monoclinic Ac2CuTiO6 (P21/c, No. 14) was studied in r²SCAN+U, where its density equals 8.60 g/cm³ and its energy above competing phases equals -11 meV/atom. Within r²SCAN, Cs5Fe2P4 (C2) is found to have a volume of 35 Å³/atom. Within r²SCAN+U+rVV10, monoclinic Mn4NCl5 (C2/m, No. 12) is found to have a largest atomic moment of 4.12 μB, a magnetisation of 0.00 T and a lead of parallel spins over the best other order of -125.8 meV per magnetic atom. Within r²SCAN, trigonal Ti3Pt3ZnSb2 (P3m1, No. 156) is found to have an energy above competing phases of 21 meV/atom. Within GGA-PBE, cubic Ba2MnF6 (Fm-3m, No. 225) is found to have a density of 5.09 g/cm³, an energy above competing phases of 145 meV/atom and a cohesive energy of 4.85 eV/atom. monoclinic Cs2KCu3F12 (C2/m, No. 12) was studied in r²SCAN, where its largest atomic moment equals 1.16 μB, its magnetisation equals 0.00 T and its lead of parallel spins over the best other order equals -109 meV per magnetic atom. NiTcO3 (R3c) was studied in r²SCAN+U, where its calculated least direct gap equals 1.66 eV. LuSbO3 (Pnma) was studied in r²SCAN+rVV10, where its density equals 8.21 g/cm³, its energy above competing phases equals 143 meV/atom and its cohesive energy equals 5.78 eV/atom. MnAs3 (Im-3) was studied in r²SCAN, where its magnetic moment equals 0.0 μB/atom. tetragonal CsMo2F7 (P4/mmm, No. 123) was studied in r²SCAN+U, where its density equals 4.11 g/cm³ and its energy above competing phases equals 15 meV/atom. cubic MgZr2Nb (Fm-3m, No. 225) was studied in GGA-PBE, where its density equals 5.96 g/cm³, its energy above competing phases equals 116 meV/atom, its cohesive energy equals 5.11 eV/atom and its states at Fermi level equals 1.10 per eV per atom. monoclinic Fe(OH)2F (Cc, No. 9) was studied in r²SCAN, where its density equals 3.45 g/cm³, its energy above competing phases equals 28 meV/atom and its cohesive energy equals 4.20 eV/atom.